DFT results

compound; case; functional; remark; mean absolute ¹¹⁵In NQCC (C_Q) over all In nuclei [MHz]; mean absolute ¹¹⁵In quadrupolar coupling constant C_Q over the 14 sites coordinated by 5 O atoms [MHz]; mean absolute ¹¹⁵In quadrupolar coupling constant C_Q over the 9 sites coordinated by 6 O atoms [MHz]
InGaZnO4 quenched into the amorphous state at 270 K ps⁻¹; 24 In atoms, defect-free quenched configuration #5; DFT (r2SCAN); "such values missed their lab check, which had only other elements; a learned potential made the glass"; 214; 234; 176